Crystal, Space group, Method, Result
orthorhombic Ir2V3Ti3, "Pmm2, #25", DFT-r2SCAN, avg. Bader vol. (Ti) 10.3 Å³; avg. Bader vol. (V) 11.7 Å³; avg. Bader vol. (Ir) 25.0 Å³
hexagonal GaV3Nb2, "P63/mmc, #194", DFT-r2SCAN, avg. Bader vol. (Nb) 16.9 Å³; avg. Bader vol. (V) 13.2 Å³; avg. Bader vol. (Ga) 16.8 Å³
Nd2Te4O11, C2/c, DFT-r2SCAN, avg. Bader vol. (Nd) 15.8 Å³; avg. Bader vol. (Te) 18.2 Å³; avg. Bader vol. (O) 14.5 Å³
orthorhombic TiSrCsF6, "Imma, #74", r2SCAN+U, avg. Bader vol. (Cs) 36.7 Å³; avg. Bader vol. (Sr) 17.0 Å³; avg. Bader vol. (Ti) 8.2 Å³; avg. Bader vol. (F) 16.5 Å³